Q: What does HSE06 hybrid DFT give for MoNiGa (P6̄2m)?
A: The electronic density of states near the Fermi level (within about 0.2 eV) is 0.850 states/eV per atom.